First-principles data

ScLaSe₂ (R-3m) was studied in r2SCAN, where its energy of formation equals -2.00 eV per atom.

Within r2SCAN+rVV10, K3Ce2PaSe6 (C2/m) is found to have an energy of formation of -1.86 eV per atom.

Bi2MgAlO6 (P21/c) was studied in r2SCAN, where its energy of formation equals -2.00 eV per atom.

ZrTi3Nb (C2/m) was studied in r2SCAN, where its energy of formation equals 0.10 eV per atom.

Within r2SCAN, Rh₆Fe₂B (Fm-3m) is found to have an energy of formation of -0.18 eV per atom.

BiPd₆La (P4/mmm) was studied in r2SCAN, where its energy of formation equals -0.51 eV per atom.

Ga₃AcSr (Cmcm) was studied in r2SCAN, where its energy of formation equals -0.65 eV per atom.

Within r2SCAN+U, TaFeO₄ (Cmm2) is found to have an energy of formation of -2.58 eV per atom.